First-principles data

r2SCAN-D4//ωB97X-D3(BJ) predicts that the gas-phase dissociative ionization e⁻ + BaS → Ba + S⁺ + 2 e⁻ (remark: not checked against measurements) has a thermochemical threshold at 0 K of 15.36 eV. PBE0-D3(BJ)//ωB97X-D3(BJ) gives the capture of a free electron by vapor-phase CHF2CF2CH2F with dissociation to CHF2CF2⁻ + CH2F (parent molecule: 1,1,2,2,3-pentafluoropropane) (remark: not checked against measurements) a thermochemical threshold at 0 K of 2.46 eV. B2GP-PLYP-D3(BJ)//ωB97X-D3(BJ) gives the gas-phase dissociative electron attachment e⁻ + GeH3(OiPr) → GeH3 + OiPr⁻ (remark: not checked against measurements) a thermochemical threshold at 0 K of 2.05 eV. B2GP-PLYP-D3(BJ)//ωB97X-D3(BJ) gives the loss of Cl⁻ from ZrCl3Br on gas-phase electron attachment to leave neutral ZrCl2Br (remark: not checked against measurements) a thermochemical threshold at 0 K of 1.43 eV. r2SCAN-D4//ωB97X-D3(BJ) predicts that the gas-phase ion-pair formation e⁻ + TeCl(NHMe) → Te(NHMe)⁺ + Cl⁻ + e⁻ (remark: not checked against measurements; a ground state's spin is unsure) has a thermochemical threshold at 0 K of 6.93 eV. B2GP-PLYP-D3(BJ)//ωB97X-D3(BJ) gives dissociative attachment (e + CS → C⁻ + S, gas phase) (remark: not checked against measurements) a thermochemical threshold at 0 K of 5.99 eV. ωB97M-V//ωB97X-D3(BJ) gives the gas-phase dissociative ionization e⁻ + ZnCl(dmae) → ZnCl⁺ + dmae + 2 e⁻ (dmae: 2-dimethylaminoethoxo) (remark: not checked against measurements) a thermochemical threshold at 0 K of 13.11 eV. r2SCAN-D4//ωB97X-D3(BJ) predicts that dissociative ionization of gaseous MoCl5(NCO) to MoCl5⁺ + NCO + 2e⁻ by electron impact (remark: not checked against measurements) has a thermochemical threshold at 0 K of 10.84 eV.